- Nb₃C₂ (niobium carbide) (Fddd, No. 70): r²SCAN+rVV10 formation energy from the elements -0.7 eV atom⁻¹
- LaHfSbO6 (P312): r²SCAN formation energy from the elements -3.0 eV atom⁻¹